Computed values

According to rev-vdW-DF2, the band of the umbrella of CH3 bonded to C (mixed with the bend of CH bonded to two C and Ru; C-C stretch of CH bonded to two C and Ru; one mode per cell) at the reacting site before the step O-H* + O-Ru(EtCp)* → (O)2Ru* + EtCpH (earlier: Ru(EtCp)(dmpd) binds at O-H and loses dmpd as Hdmpd; dmpd = 2,4-dimethylpentadienyl) on a-SiO2 terminated by OH at an areal density of 4.1 nm⁻² (A_cell = 1.5 nm²) (remark: such values missed their lab check in r2SCAN+rVV10; one small patch, and a learned potential made the glass) has a harmonic frequency of 1354 cm-1.